Calculated properties

CaLa6Te8 (Fm-3m) by r2SCAN+rVV10 -> unscreened intraband plasma energy 3.54 eV, lowest plasmon frequency 10.51 eV, solar energy absorption of an opaque layer 68 %, visible light transmittance of a 10 nm film 81 %, average imaginary part of the interband relative permittivity (800–2500 nm) 2.0
infinite-layer NdNiO2 by r2SCAN+U -> unscreened intraband plasma energy 1.99 eV, minimum unscreened plasma energy over polarizations 1.27 eV, lowest plasmon frequency 12.32 eV, solar energy absorption of an opaque layer 77 %, visible light transmittance of a 10 nm film 76 %, hyperbolic bandwidth 0.00 eV
Ba3Au4Ge2 (C2/m) by DFT-r2SCAN -> unscreened intraband plasma energy 2.47 eV, minimum unscreened plasma energy over polarizations 0.86 eV, lowest plasmon frequency 8.42 eV, plasmonic FOM (−Re ε/Im ε) at 633 nm 0.28, solar energy absorption of an opaque layer 46 %, visible light transmittance of a 10 nm film 40 %
Mg2Ni2Ga3 (C2/m) by DFT-r2SCAN -> unscreened intraband plasma energy 5.39 eV, minimum unscreened plasma energy over polarizations 4.18 eV, lowest plasmon frequency 14.78 eV, plasmonic FOM (−Re ε/Im ε) at 633 nm 0.06, solar energy absorption of an opaque layer 39 %, visible light transmittance of a 10 nm film 24 %
LaNi2Rh3 (P6/mmm) by DFT-r2SCAN -> unscreened intraband plasma energy 4.73 eV, minimum unscreened plasma energy over polarizations 4.47 eV, lowest plasmon frequency 9.80 eV, plasmonic FOM (−Re ε/Im ε) at 633 nm 0.47, solar energy absorption of an opaque layer 31 %, visible light transmittance of a 10 nm film 17 %
CsCu4S3 (P4/mmm) by DFT-r2SCAN -> unscreened intraband plasma energy 2.01 eV, minimum unscreened plasma energy over polarizations 0.56 eV, lowest plasmon frequency 14.15 eV, solar energy absorption of an opaque layer 77 %, visible light transmittance of a 10 nm film 73 %, hyperbolic bandwidth 0.34 eV
Sr2AgAu6Al (C2/m) by DFT-r2SCAN -> unscreened intraband plasma energy 4.08 eV, minimum unscreened plasma energy over polarizations 3.32 eV, plasmonic FOM (−Re ε/Im ε) at 633 nm 0.51, solar energy absorption of an opaque layer 36 %, visible light transmittance of a 10 nm film 30 %, hyperbolic bandwidth 0.00 eV
La2NiGe (Pnma) by DFT-r2SCAN -> unscreened intraband plasma energy 1.64 eV, minimum unscreened plasma energy over polarizations 1.46 eV, lowest plasmon frequency 12.96 eV, solar energy absorption of an opaque layer 47 %, visible light transmittance of a 10 nm film 27 %, hyperbolic bandwidth 0.00 eV
V4Rh4Ir5 (I4/m) by DFT-r2SCAN -> unscreened intraband plasma energy 3.48 eV, minimum unscreened plasma energy over polarizations 3.24 eV, plasmonic FOM (−Re ε/Im ε) at 633 nm 0.11, solar energy absorption of an opaque layer 30 %, visible light transmittance of a 10 nm film 8 %, hyperbolic bandwidth 0.00 eV
LiCeNi4 (F-43m) by DFT-r2SCAN -> unscreened intraband plasma energy 2.74 eV, lowest plasmon frequency 9.83 eV, plasmonic FOM (−Re ε/Im ε) at 633 nm 0.23, solar energy absorption of an opaque layer 39 %, visible light transmittance of a 10 nm film 21 %, average imaginary part of the interband relative permittivity (800–2500 nm) 49
TiPt6Cu5 (Cmmm) by DFT-r2SCAN -> unscreened intraband plasma energy 5.25 eV, minimum unscreened plasma energy over polarizations 5.01 eV, plasmonic FOM (−Re ε/Im ε) at 633 nm 0.10, solar energy absorption of an opaque layer 34 %, visible light transmittance of a 10 nm film 16 %, hyperbolic bandwidth 0.00 eV
YSc2Mg5 (I4/mmm) by DFT-r2SCAN -> unscreened intraband plasma energy 3.30 eV, minimum unscreened plasma energy over polarizations 3.06 eV, lowest plasmon frequency 11.82 eV, plasmonic FOM (−Re ε/Im ε) at 633 nm 0.17, solar energy absorption of an opaque layer 40 %, visible light transmittance of a 10 nm film 25 %